Crystal, Space group, Method, Spectral reflectance R(λ) at 450 nm [%], Spectral reflectance R(λ) at 550 nm [%], Spectral reflectance R(λ) at 633 nm [%], Spectral reflectance R(λ) at 650 nm [%]
YTiAl4, No. 216, r2SCAN meta-GGA, 57, 59, 58, 59
TaNb5Mo4, P4/mmm, r2SCAN meta-GGA, 57, 56, 59, 60
Pt3Cu2Au, No. 164, r2SCAN meta-GGA, 60, 65, 69, 69
La2RhSi2, No. 12, r2SCAN meta-GGA, 45, 44, 50, 50
Ti2Cd, No. 139, r2SCAN meta-GGA, 56, 59, 57, 57
TiIrO4, Cmmm, r2SCAN meta-GGA, 30, 29, 25, 24
ZrTi3As2, I4mm, r2SCAN meta-GGA, 46, 50, 55, 55
CrH2, No. 139, r2SCAN meta-GGA, 41, 46, 47, 48
Mg7Rh2Sn2, No. 71, r2SCAN meta-GGA, 57, 55, 56, 55
Zr5Ni4Al, No. 83, r2SCAN meta-GGA, 54, 54, 58, 58
orthorhombic Ta2NiSe5, -, r²SCAN+rVV10, 34, 38, 38, 38
Zr2ZnN, No. 194, r2SCAN meta-GGA, 52, 47, 54, 54
Y2Pd9Zn, No. 123, r2SCAN meta-GGA, 58, 51, 46, 46
ZrSiSb2, Pm, r2SCAN meta-GGA, 54, 55, 58, 58
Mo5Al, No. 12, r2SCAN meta-GGA, 57, 59, 61, 61
NiZr2Te4, No. 8, r²SCAN+rVV10, 41, 41, 40, 40
ScMgNiIr, No. 216, r2SCAN meta-GGA, 38, 49, 64, 66
TaRuPt2, No. 139, r2SCAN meta-GGA, 56, 56, 58, 59
ScMg4Pd5, No. 123, r2SCAN meta-GGA, 50, 61, 66, 66
Ag5Zn4In, P4/mmm, r2SCAN meta-GGA, 74, 71, 73, 73
Hf2MoAl, P4/mmm, r2SCAN meta-GGA, 54, 50, 46, 46
RuS, No. 129, r²SCAN+rVV10, 45, 47, 42, 42
CoNiGa2, No. 123, r2SCAN meta-GGA, 43, 44, 46, 47
NaAuP, No. 12, r2SCAN meta-GGA, 37, 37, 38, 37